A surface N atom (bonded to 2 H and Si, and to Hf of the adsorbate; donating an H bond to N; 0.1 Å below the adsorbate-free surface's top heavy atom; one of 3 alike) beside the adsorbed product of the step Hf-N-H* + TaCl5 → Hf-N-TaCl4* + HCl (earlier: HfCl4 binds at N-H and loses Cl as HCl, then NH3 replaces the grafted group's Cl with NH2, releasing HCl (three times)) on NH2- and NH-covered beta-phase Si3N4(0001) (6.0 and 6.0 per nm², respectively) (coverage 0.67 per nm²) was studied in PBEsol ΔSCF on r2SCAN+rVV10 geometries (remark: its lab check passed, but had no case like this; the product may have lower forms), where its N 1s BE (vs. E_vac of the adsorbate-free surface, one-point calibration to experiment) equals 402.15 eV and its ΔBE(N 1s) vs. the substrate peak equals 1.60 eV.